First-principles data

compound	space group	functional	specific surface energy [J m-2]
rhombohedral Er$_{7}$FeI$_{12}$(10-10) surface	R-3, No. 148	DFT (r2SCAN)	0.1